Computed values

Within LAK with a full core hole on r²SCAN geometries, an O atom (neighbours Ga at 1.84 Å (which has 4 O), Ga at 1.90 Å (4 O), In at 2.11 Å (4 O); 2.3 Å from the defect) at an O vacancy (charge +2; the missing O was bonded to 1 In and 2 Ga; nearest metals In at 2.5 Å, Ga at 2.6 Å, Ga at 2.8 Å, Zn at 3.3 Å and Zn at 3.3 Å) in underdense amorphous InGaZnO₄ of density 4.75 g/cm³ (1 eV broadening, energy scale calibrated to ZnO's measured peak) (remark: not checked against measurements; a learned potential made the glass) is found to have an oxygen K-edge photoabsorption cross section at peak 1 of 3 of 0.72 Mb, an O K-edge XAS peak cross-section (peak 2 of 3) of 1.11 Mb and an oxygen K-edge X-ray absorption cross section at peak 3 of 3 of 0.80 Mb.